DFT results

| Compound | Symmetry | Method | Energy of mixing from Zn4SeTe2S and Hg4SeTe2S in the Cm structure [meV/atom] |
|---|---|---|---|
| ordered Zn<sub>0.875</sub>Hg<sub>0.125</sub>Se<sub>0.25</sub>Te<sub>0.5</sub>S<sub>0.25</sub> | P1 | SevenNet-l3i5+D3(BJ) (machine-learned potential) | 0.434 |